First-principles data

Compound & Symmetry & Case & Functional & Remark & Result \\
\hline
monoclinic ordered W0.4Mo0.6S1.2Se0.8 & Cm, no. 8 & atomically thin sheet, 1 layer thick & MACE-MPA-0+D3(BJ) (machine-learned potential) & - & E_form -0.75 eV atom⁻¹ \\
Hg5Mn2 & - & (100) thin film, approximately 10 Å thick, with Ag on the outermost Hg sites & HSE06 & - & computed bandgap 0.00 eV \\
trigonal HgCd5SeTe5 & P3m1, no. 156 & Sb_Hg defect, 1 of 4 replaced & PBEsol & doubtful & energy of substitution 1.52 eV \\
orthorhombic Hg2CdSe2Te(110) surface & Cmc21, no. 36 & thickness t = 13.2 Å & SOGGA & doubtful: it includes the strain energy of another functional's geometry & surface energy 0.20 J/m2 \\